Calculated properties

| crystal | symmetry | system | method | result |
|---|---|---|---|---|
| Zr3C2 | C2/m | fixed Ti3C2 cell | GGA-PBEsol | electron-phonon coupling constant λ 0.403; electron mean free path at 300 K 5.948 nm |
| ZrPtPdIn | F-43m | - | HSE | formation enthalpy -1.0 eV per atom |
| ScHf4Ti | Amm2 | - | AM05 | calculated Eg 0.0 eV |
| CuO | P4_2/mmc | -0.8% [100] uniaxial strain | GGA-PBEsol | calculated Eg 0.0 eV |